First-principles data

Compound, System, Theory, Remark, ¹⁷O quadrupolar coupling constant C_Q [MHz]
a-InGaZnO4 at a low density of 4.75 g/cm³, "O atom (bonded to 1 Ga and 3 Zn; 3.54 Å from the defect) at interstitial H (charge -1; as a hydroxyl; nearest metals Zn at 2.5 Å, Zn at 2.5 Å, Zn at 3.2 Å, Ga at 3.6 Å and In at 3.6 Å)", LAK on r²SCAN geometries, "such values missed their lab check; a learned potential made the glass; metals trap two of the electrons, and in HSE06 such forms are almost never as stable as charge +1; the sign means little, as η is near 1", -2.42
amorphous indium gallium zinc oxide with an atomic ratio of In:Ga:Zn = 1:3:6, "O atom (bonded to 1 In, 1 Ga and 2 Zn; 2.92 Å from the defect) at an O vacancy holding one H (charge -1; as H on metal; the missing O was bonded to 1 In, 1 Ga and 2 Zn; nearest metals Ga at 1.9 Å, Zn at 2.0 Å, Zn at 2.3 Å, In at 2.9 Å and Zn at 3.5 Å)", HSE06 on r²SCAN geometries, "such values missed their lab check; a learned potential made the glass; it may ionize in a larger cell; metals trap two of the electrons, and in HSE06 such forms are almost never as stable as charge +1", -2.08
amorphous indium gallium zinc oxide with an atomic ratio of In:Ga:Zn = 2:1:1, "O atom (bonded to 2 In and 1 Ga at 1.79 to 2.13 Å), quenched, defect-free, sample ID 5", HSE06 on r²SCAN geometries, such values missed their lab check; a learned potential made the glass, 4.96
amorphous indium gallium zinc oxide with an atomic ratio of In:Ga:Zn = 1:3:2, "O atom (bonded to 2 In and 1 Zn at 1.93 to 2.12 Å), quenched, defect-free, sample ID 3", LAK on r²SCAN geometries, such values missed their lab check; a learned potential made the glass, 4.49
amorphous indium gallium zinc oxide with an atomic ratio of In:Ga:Zn = 2:1:2, "O atom (bonded to 2 In, 1 Ga and 1 Zn; 2.67 Å from the defect) at an O vacancy holding one H (charge -1; as H on metal; the missing O was bonded to 3 In; nearest metals In at 2.1 Å, In at 2.1 Å, In at 2.2 Å, Ga at 3.3 Å and In at 3.3 Å)", LAK on r²SCAN geometries, "such values missed their lab check; a learned potential made the glass; metals trap two of the electrons, and in HSE06 such forms are almost never as stable as charge +1", -2.57